Computed values

Task: estimate the HISS result for Rh on Ge's site in diamond-cubic Ge (space group Fd-3m) (net spin 1 μB at charge 0 and 0 μB at charge -1) (remark: such values missed their lab check).
Answer: relaxation energy (charge 0, from the geometry of charge -1) 0.20 eV, Huang Rhys factor (charge 0, from the geometry of charge -1) 17, effective phonon energy (charge 0, along the 0/-1 configuration coordinate) 12 meV, relaxation energy (charge -1, from the geometry of charge 0) 0.20 eV, Huang Rhys factor (charge -1, from the geometry of charge 0) 17 and effective phonon energy (charge -1, along the 0/-1 configuration coordinate) 12 meV